Simulation summary

Crystal & Symmetry & System & Theory & Remark & Result \\
\hline
adsorbed tungsten atom on the (110) facet of bcc tungsten & - & unreconstructed surface & RPBE & the same calculation in r2SCAN missed its lab check & migration barrier (along [001]) 0.93 eV; activation energy of diffusion, formation plus migration (along [001]) 2.06 eV; migration barrier (across [001]) 0.93 eV; activation energy of diffusion, formation plus migration (across [001]) 2.06 eV \\
C-type yttrium(III) oxide & - & F–vacancy pair moving on the O sublattice, path: the lowest for long-range travel, charge +1 & r2SCAN & not checked against measurements & migration barrier 2.07 eV \\
W vacancy on Si/W-terminated W5Si3-type W5Si3(101) & - & unreconstructed surface & RPBE & the same calculation in r2SCAN missed its lab check on pure metals' adatoms; a lower path may exist; uses lower magnetic states in which it wasn't relaxed; another, rearranged cut of this plane is lower; this ideal face wouldn't be stable in equilibrium; the path runs obliquely to this direction & migration barrier (along [-1-11]) 3.13 eV; activation energy of diffusion, formation plus migration (along [-1-11], stoichiometric crystal at 300 °C) 3.62 eV; migration barrier (across [-1-11]) 3.13 eV; activation energy of diffusion, formation plus migration (across [-1-11], stoichiometric crystal at 300 °C) 3.62 eV \\
Mo2N (dimolybdenum nitride) & I4_1/amd & Ni diffusing by the vacancy mechanism, substitutional on the Mo site, paired with V_Mo & r2SCAN & not checked against measurements; the host's order may not be its lowest; the perfect host can distort, which makes this less sure; a lower path may be missing; activation energies built on it missed their lab check & migration barrier (along [100]) 2.61 eV; upper bound on the migration barrier (in all three dimensions) 2.62 eV; top of the highest hop in which the guest moves (above the lowest guest-vacancy pair) 0.71 eV \\
Ta2C & P-3m1 & Ru migration by the vacancy mechanism, on Ta's site, paired with a vacancy of Ta & r2SCAN & not checked against measurements; a structure wasn't relaxed in its final electronic state; activation energies built on it missed their lab check & migration barrier (within the (001) plane) 3.19 eV; upper bound on the migration barrier (in all three dimensions) 3.61 eV; top of the highest hop in which the guest moves (above the lowest guest-vacancy pair) 3.19 eV \\
Ni2Si (dinickel silicide) & Pnma & Ni self-interstitial & r2SCAN & this method missed its lab check on diffusion in compounds & migration barrier (along a) 0.28 eV; activation energy of diffusion, formation plus migration (along a, stoichiometric crystal at 300 °C) 3.61 eV; migration barrier (along b) 0.29 eV; activation energy of diffusion, formation plus migration (along b, stoichiometric crystal at 300 °C) 3.62 eV; migration barrier (along c) 0.31 eV; activation energy of diffusion, formation plus migration (along c, stoichiometric crystal at 300 °C) 3.64 eV \\
RhSi (rhodium monosilicide) & Pnma & Rh self-interstitial & r2SCAN & this method missed its lab check on diffusion in compounds; a lower path may exist & migration barrier (along a) 1.99 eV; activation energy of diffusion, formation plus migration (along a, stoichiometric crystal at 300 °C) 5.30 eV; migration barrier (along c) 1.99 eV; activation energy of diffusion, formation plus migration (along c, stoichiometric crystal at 300 °C) 5.30 eV \\
4H-SiC & P63mc & Zn migration by the interstitial mechanism, path: the lowest for long-range travel within one plane, charge 0 & r2SCAN & not checked against measurements & migration barrier 0.87 eV \\
Ta4N3 & I4/mmm & Ni diffusing by the vacancy mechanism, ordered-alloy cell, substitutional defect at Ta as a complex with a Ta monovacancy & RPBE on r2SCAN geometries & not checked against measurements; activation energies built on it missed their lab check & migration barrier (within the (001) plane) 4.08 eV; upper bound on the migration barrier (in all three dimensions) 4.15 eV; top of the highest hop in which the guest moves (above the lowest guest-vacancy pair) 1.10 eV \\
the Ti adatom on Al-terminated L10 TiAl(001) & - & ideal cut, lowest-energy termination & PBEsol & the same calculation in r2SCAN missed its lab check on pure metals' adatoms; its lowest form is Ti on Al's site plus Al adatom; uses lower magnetic states in which it wasn't relaxed & migration barrier 1.65 eV; activation energy of diffusion, formation plus migration (stoichiometric crystal at 300 °C) 2.38 eV; migration barrier counted from the lowest metastable state on its path 0.94 eV \\
diffusion of the Ni self-interstitial in bulk fluorite NiSi2 & - & - & r2SCAN & not checked against measurements; a path might leave an antisite behind & migration barrier 1.69 eV \\
HfN (hafnium(III) nitride) & Fm-3m & Ag diffusing by the vacancy mechanism, substitutional on the N site, paired with V_N & HSE06 on r2SCAN geometries & not checked against measurements; a hybrid on so coarse a k-mesh is unreliable in a metal; activation energies built on it missed their lab check & migration barrier (in all three dimensions) 3.24 eV \\